Simulation summary

Mo8 Ti1 (I4/mmm, No. 139), neutral Ti antisite on the Mo site (Ti_Mo) (next to 6 Mo and 2 Ti), 27 atoms per supercell | rev-vdW-DF2 | DOS within ~0.4 eV of EF: 0.628 states/eV per atom
N1 S1 Sc4 (C2/m, No. 12), substitutional Br impurity at the S site (Br_S), 1 out of 6 | LDA | DOS within ~0.4 eV of EF: 0.713 states/eV per atom
Mo2CrMn3 (R-3m), neutral Mo-on-Cr antisite, 24-atom cell | HSE06 | DOS within ~0.4 eV of EF: 0.809 states/eV per atom
AgZnIn (P3m1) | r2SCAN+SOC | DOS within ~0.4 eV of EF: 0.300 states/eV per atom
Ca1 Ga2 Pd1 Pt1 (I-4m2, No. 119) | r²SCAN | DOS within ~0.4 eV of EF: 0.456 states/eV per atom
Co2 Fe1 Mn1 Ni4 (P4mm, No. 99), substitutional Au impurity at the Ni site (Au_Ni) (next to 4 Co, 4 Fe and 4 Ni), 1 out of 16 | OFR2 | DOS within ~0.4 eV of EF: 0.909 states/eV per atom | degree of spin polarisation around EF: -29.94 % | total spin moment ms of the cell: 46.83 μB | highest spin moment of any atom: 3.363 μB
InBiO2 (R-3m), Cd substituting for In, 1 in 7 | optB88-vdW | DOS within ~0.4 eV of EF: 0.140 states/eV per atom
C3 N1 Se4 Y8 (R-3m, No. 166), substitutional Zr impurity at the Y site (Zr_Y) (next to 2 C and 1 N), x_Zr = 3.12% | HSE06 | DOS within ~0.4 eV of EF: 0.171 states/eV per atom
LiZrCu4 (F-43m) | PBEsol | DOS within ~0.4 eV of EF: 0.540 states/eV per atom
Al4 Au1 La2 Pt3 (P-4m2, No. 115), neutral Pt monovacancy (V_Pt) (5-fold site), 40 atoms per supercell | PBEsol | DOS within ~0.4 eV of EF: 0.694 states/eV per atom
Al (I4/mmm), Pb substituting for Al, 1 in 36 | LDA | DOS within ~0.4 eV of EF: 0.421 states/eV per atom
A15 Mo3Ge, substitutional Ni impurity at the Ge site (Ni_Ge), x_Ni = 25% | HSE06 | DOS within ~0.4 eV of EF: 0.426 states/eV per atom
Ag3 Pt4 (I4/mmm, No. 139) | N12 | DOS within ~0.4 eV of EF: 0.920 states/eV per atom
InBiS2 (R-3m) | BEEF-vdW | DOS within ~0.4 eV of EF: 0.159 states/eV per atom
Pd4 Sr2 Zn5 (Fmmm, No. 69), substitutional In impurity at the Zn site (In_Zn) (site 3 of 3), 1 out of 15 | r²SCAN | DOS within ~0.4 eV of EF: 0.352 states/eV per atom
Mg2 Pd3 Si1 (R-3m, No. 166) | HSE06 | DOS within ~0.4 eV of EF: 0.192 states/eV per atom